| formula | space group | system | functional | remark | E_form [eV/atom] | measured |
|---|---|---|---|---|---|---|
| ZrVMn | Imma | - | MACE-MPA-0 (machine-learned potential) | - | -0.21 | - |
| ZnSnS3 | No. 156 | initial space group P3m1 | revPBE+D3 | doubtful: it includes the strain energy of another functional's geometry | -0.56 | - |
| MgZnGe2O6 | R3 | - | PW91 | doubtful: it includes the strain energy of another functional's geometry | -1.90 | - |
| BiP | No. 160 | - | MACE-MPA-0 (machine-learned potential) | - | 0.10 | - |
| In2PAs | No. 156 | - | SevenNet-l3i5 (machine-learned potential) | - | -0.23 | - |
| LiVO2 | R3m | - | LDA | doubtful | -2.64 | - |
| Sn2SSe3 | No. 156 | - | PBE+D3(BJ) | - | -0.40 | - |
| AgFeHf2O6 | No. 146 | - | r2SCAN+rVV10 | doubtful: it includes the strain energy of another functional's geometry | -2.61 | - |
| Pt3NiSi4 | Pmc21 | - | PBEsol | doubtful: it includes the strain energy of another functional's geometry | -0.68 | - |
| cubic perovskite BiAlO3 | No. 221 | - | TPSS | doubtful: it includes the strain energy of another functional's geometry | -2.16 | - |
| ZrTiS4 | No. 187 | - | rev-vdW-DF2 | - | -1.44 | - |
| KCoO2 | No. 82 | - | PBE | - | -1.24 | - |
| Ni3WO6 | R3 | - | PBE | doubtful: it includes the strain energy of another functional's geometry | -1.29 | - |
| Hf2ZrGeO8 | Pmm2 | - | PBE | - | -2.82 | - |
| MgCo3O4 | No. 10 | - | PBEsol | - | -1.17 | - |
| MnP-type IrSi | No. 62 | - | PBEsol | - | -0.73 | formation enthalpy -134 kJ/mol, or -0.694 eV/atom (298 K) |